Simulation summary

formula & symmetry & method & formation energy per atom [eV/atom] \\
\hline
RbLi6BiO6 & R-3m & MACE-MPA-0 (machine-learned potential) & -1.79 \\
CoGe₄Ni₂Ti & Pm & WC & -0.24 \\